According to r2SCAN meta-GGA, MgBeTe2 [Pna21] has a density ρ of 4.31 g/cm³, an E_hull (compound itself excluded from the hull) of 37 meV per atom and a cohesive energy per atom of 3.24 eV atom⁻¹. At the rev-vdW-DF2 level, SiSe [Pnma, No. 62] shows a density ρ of 4.13 g/cm³, an E_hull (compound itself excluded from the hull) of 148 meV per atom and an electronic DOS g(EF) of 0.03 per eV per atom.